Calculations on CrMn2Rh12W [I4/mmm] with GGA-PBEsol yield a calculated bandgap of 0.00 eV.
With PET-OMat-S (machine-learned potential), we obtain for AlCu2Rh2Ti3 [Pmm2] (remark: without LO-TO splitting) an ω_max(Γ) of 307 cm^-1.